formula & space group & case & functional & remark & result \\
\hline
NiAl(110) (clean surface) & - & reaction [C6H6N]* + HfCl4 → Cl* + [C6H6N]HfCl3 at a full inhibitor layer of aniline (bound by aniline → C6H6N* + ½ H2; 4.3 per nm²), less one molecule per cell,, surface cell area 0.92 nm² & optB88-vdW//r2SCAN+rVV10 & not checked against measurements; from a constrained structure, not a true saddle & TS energy relative to separated reactants -0.33 eV; ETS − EIS, with the adsorbed state as initial state (IS) 0.44 eV \\
cubic Sc2O3 & Ia-3 & Sn on Sc's site, on the 8a site with 6 O neighbours at a mean 2.12 Å, with the pure elements as reservoirs & r2SCAN with HSE06 band edges & not checked against measurements & defect formation energy at mid-gap 5.28 eV; favored charge state for the Fermi level at the gap center 1 e \\